Computed values

SrP₂O₆ (strontium metaphosphate) (C2, no. 5), compare: structure
functional: LDA against the same structure
LDA energy above the lower-energy polymorph in the trial report: 50 meV atom⁻¹